Calculated properties

Crystal  Symmetry  System  Method  Remark  Result
InGaZnO4 in a low-density amorphous state at 5.24 g/cm³  -  O atom (neighbours Zn at 1.89 Å (which has 3 O), In at 2.11 Å (5 O), In at 2.17 Å (5 O); 2.7 Å from the defect) at an O vacancy (charge 0; the missing O was bonded to 2 Ga and 1 Zn; nearest metals Ga at 1.4 Å, Ga at 1.6 Å, Zn at 2.2 Å, Ga at 3.3 Å and In at 3.3 Å)  HSE06 ΔSCF on r2SCAN geometries  not checked against measurements; a learned potential made the glass  O 1s chemical shift in binding energy, referenced to the average of all O sites in the defect-free film -0.22 eV
alpha-quartz SiO2  P3221  Ge on Si's site, charge 0, atom: O with 1 Si at 1.62 Å and 1 Ge at 1.73 Å, 1.7 Å from the defect  r2SCAN ΔSCF  such values missed their lab check  O 1s binding energy shift with respect to the pristine bulk -0.17 eV; O 1s BE shift due to initial-state effects, relative to the perfect lattice 0.21 eV; core-hole screening component of the oxygen 1s XPS chemical shift vs. the defect-free crystal -0.38 eV